DFT results

Zr<sub>2</sub>ZnGa (#123), at the lattice parameters of Zr<sub>2</sub>ZnAl / r2SCAN / density of states within about 0.2 eV of the Fermi level: 0.729 states/eV per atom / mean Fermi velocity: 3.602 10⁵ m/s / Drude plasma energy (mean over directions): 4.236 eV / Drude plasma energy (in the basal plane): 4.866 eV / Drude plasma energy (along c): 2.542 eV / resistivity times mean free path, ρλ (mean over directions): 12.07 10⁻¹⁶ Ω m²